Calculations on an O atom (bonded to 2 In and 2 Ga; 3.47 Å from the defect) at interstitial H (charge -1; as a hydroxyl; nearest metals Ga at 2.4 Å, In at 2.6 Å, In at 2.6 Å, Zn at 3.0 Å and Ga at 3.2 Å) in a-InGaZnO₄ obtained at a quenching rate of 270 K ps⁻¹ with HSE06 on r2SCAN geometries (remark: such values missed their lab check; a learned potential made the glass; it may ionize in a larger cell; metals trap two of the electrons, and in HSE06 such forms are almost never as stable as charge +1; includes a lasting rearrangement of the glass; the sign means little, as η is near 1) yield a quadrupole coupling C_Q of ¹⁷O of -2.85 MHz.